Simulation summary

monoclinic hafnium oxide, (Zr_Hf–La_Hf) defect complex, charge +1, spin 1, about C1 symmetry, nucleus: O with 1 O at 2.10 Å and 4 Hf at 2.20 to 2.45 Å, 4.9 Å from the atom with the most spin | r2SCAN on HSE06 geometries (remark: in a test radical the isotropic part was over 25% off the all-electron value) | ¹⁷O A_iso: -46.1 MHz | anisotropic ¹⁷O hyperfine coupling constant b (A∥ = a + 2b): -33.9 MHz